Computed values

Q: What does HSE give for CsBiTe2 in R3m?
A: The bulk modulus is 26 GPa.

Q: What does r²SCAN give for Cs2TlAlCl6 in Fm-3m (on the lattice of Cs2TlRhCl6)?
A: The bulk modulus is 26 GPa.

Q: What does GGA-PBEsol give for trigonal Cd5MgS4Te2 in P3m1, No. 156?
A: The bulk modulus is 52 GPa.

Task: estimate the GGA-PBEsol result for Mg3RuAu2 in P4/mmm.
Answer: bulk modulus 106 GPa

Q: What does PET-OMat-S (machine-learned potential) give for rhombohedral C3PTa4 in R-3m, No. 166?
A: The bulk modulus is 256 GPa.

Task: estimate the MACE-MPA-0 (machine-learned potential) result for HfTi2CrC4 in C2/m.
Answer: bulk modulus 255 GPa

Task: estimate the PET-OMat-S (machine-learned potential) result for fluorite hafnium(IV) oxide.
Answer: bulk modulus 247 GPa
As measured, HfO2 (PbCl2 type, Pnma) has a bulk modulus of 340 GPa.

Task: estimate the GGA-PBEsol result for cubic Ta-Cr-Mn compound Ta2CrMn in Fm-3m, No. 225.
Answer: bulk modulus 248 GPa

Q: What does MACE-MPA-0 (machine-learned potential) give for cubic TlYbBr3 (thallium ytterbium bromide) in Pm-3m, No. 221 (at the lattice parameters of CsYbBr3)?
A: The bulk modulus is 19 GPa.

Q: What does r²SCAN give for tetragonal Ru-Rh-Al compound Ru2RhAl in P4/mmm, No. 123?
A: The bulk modulus is 256 GPa.

Q: What does PET-MAD-S 1.6 (machine-learned potential) give for rhombohedral Zn3Ga2Se6 (zinc gallium selenide) in R3, No. 146?
A: The bulk modulus is 44 GPa.

Q: What does MACE-MPA-0 (machine-learned potential) give for Sc4SiGeSe2 in P2/m?
A: The bulk modulus is 68 GPa.

Q: What does PET-OMat-S+D3(BJ) (machine-learned potential) give for Ga5Al3TeSe7 in P3m1?
A: The bulk modulus is 30 GPa.

Q: What does r²SCAN give for cubic Nb-Ni-Al compound NbNi4Al in F-43m, No. 216?
A: The bulk modulus is 215 GPa.

Task: estimate the r²SCAN result for rhombohedral CdCr2GeO6 in R3, No. 146.
Answer: bulk modulus 210 GPa

Task: estimate the r²SCAN result for tetragonal Ta-Mn-Pt compound Ta2MnPt9 in P4/mmm, No. 123 (at the lattice parameters of Zr2MnPt9).
Answer: bulk modulus 224 GPa

Q: What does PET-OMat-S (machine-learned potential) give for Nb2Ru5Al in Pmmm?
A: The bulk modulus is 230 GPa.

Q: What does GGA-PBEsol give for monoclinic Mg-Cd-Sc-In compound MgCd2Sc6In3 in C2/m, No. 12?
A: The bulk modulus is 72 GPa.

Task: estimate the GGA-PBEsol result for cubic Ni-Cd compound Ni7Cd in Fm-3m, No. 225.
Answer: bulk modulus 200 GPa

Task: estimate the GGA-PBEsol result for Co2Pt2PdMn2Ni in C2/m.
Answer: bulk modulus 196 GPa

Task: estimate the HSE result for tetragonal Eu-Cu-Ga compound EuCu2Ga2 in P4/nmm, No. 129.
Answer: bulk modulus 64 GPa

Q: What does GGA-PBEsol give for monoclinic Li2S2SiTe2Zn in C2, No. 5?
A: The bulk modulus is 40 GPa.

Q: What does PET-MAD-S 1.6 (machine-learned potential) give for tetragonal CaIn2Sb (calcium indium antimonide) in P4/mmm, No. 123 (at the lattice parameters of CaIn2Bi)?
A: The bulk modulus is 34 GPa.

Task: estimate the SevenNet-0 (machine-learned potential) result for tetragonal MgMnSi (magnesium manganese silicide) in P4/nmm, No. 129 (remark: doubtful: it relaxed to a cell whose proportions differ from the given one's by over 8%).
Answer: bulk modulus 77 GPa

Task: estimate the MACE-MPA-0 (machine-learned potential) result for tetragonal Mn-Pd-Ni compound Mn4Pd3Ni in I4/mmm, No. 139 (remark: doubtful: it relaxed to a cell whose proportions differ from the given one's by over 8%).
Answer: bulk modulus 154 GPa

Q: What does PET-OMAD-S (machine-learned potential) give for Ti4AuHgC2 in P-6m2?
A: The bulk modulus is 146 GPa.

Task: estimate the r²SCAN result for tetragonal Cr-Cu compound CrCu3 in I4/mmm, No. 139 (at the lattice parameters of CrAl3).
Answer: bulk modulus 50 GPa

Q: What does MACE-MPA-0 (machine-learned potential) give for trigonal AlAs2In3Sb2 in P3m1, No. 156?
A: The bulk modulus is 45 GPa.

Q: What does MACE-MPA-0 (machine-learned potential) give for monoclinic Co-Pd-Ni compound CoPd3Ni in Cm, No. 8?
A: The bulk modulus is 172 GPa.

Task: estimate the GGA-PBEsol result for trigonal Rh-Au compound Rh2Au in P-3m1, No. 164.
Answer: bulk modulus 241 GPa

Task: estimate the GGA-PBEsol result for Hf6NO in R-3.
Answer: bulk modulus 159 GPa

Task: estimate the PET-OMat-S (machine-learned potential) result for monoclinic MgCd3Zn2Se6 (magnesium cadmium zinc selenide) in Cm, No. 8.
Answer: bulk modulus 47 GPa